compound, symmetry, system, functional, result
Li10Ni4GeO11, P-1, -, r2SCAN+U, cell volume per atom 9.7 Å3/atom
K3CrMn2P3, Cmme, -, DFT-HSE06, calculated direct gap Eg^dir 1.07 eV
CrCaSi₂O₆, C2/c, -, r2SCAN+U, largest site-resolved magnetic moment 3.15 μ_B; magnetic polarization J 0.00 T; energy gain of the FM state over the most stable alternative spin configuration -22 meV per magnetic atom
ZrNa₂I₆, P-31m, -, r2SCAN+rVV10, cell volume per atom 37.3 Å3/atom
TiMg₃O₅, P3, -, DFT-r2SCAN, cell volume per atom 9.9 Å3/atom
Ta₂S₅, P2₁/m, -, r2SCAN+rVV10, mass per unit volume 6.40 g/cc; energy above the lowest-energy combination of other phases 32 meV/atom; cohesive energy Ec 5.62 eV atom⁻¹; DOS at EF 0.20 per eV per atom
Mn3CoNi2, C2/m, (13-1) surface, DFT-r2SCAN, work function Φ 4.47 eV
LiSiBO₄(10-3) surface, Pc, -, DFT-r2SCAN, γ_surf 1.13 J/m²
AlZnAu₄Sc₂(10-13) surface, P-3m1, -, DFT-r2SCAN, γ_surf 1.37 J/m²
AlAsF₈, C2/m, -, "diffusion Monte Carlo on cohesion (with LDA's fixed nodes, against r2SCAN)", change in cohesive energy on going from DFT to diffusion QMC 0.04 eV atom⁻¹
SnMgK₂, P6₃/mmc, -, DFT-r2SCAN, net magnetization 0.00 μ_B/atom
Ga₂LaP₃, Pmc2₁, -, r2SCAN+rVV10, mass per unit volume 4.60 g/cc; energy above the lowest-energy combination of other phases 99 meV/atom; cohesive energy Ec 4.34 eV atom⁻¹
LiTaWN4, Pmn21, -, DFT-r2SCAN, mass per unit volume 7.83 g/cc; cohesive energy Ec 6.07 eV atom⁻¹
Sc2W3N6, P63/mcm, -, DFT-r2SCAN, calculated direct gap Eg^dir 0.24 eV
AsTeCl(001) surface, Pnma, -, r2SCAN+rVV10, γ_surf 0.33 J/m²
Na₂O(111) surface, Fm-3m, -, DFT-r2SCAN, γ_surf 0.42 J/m²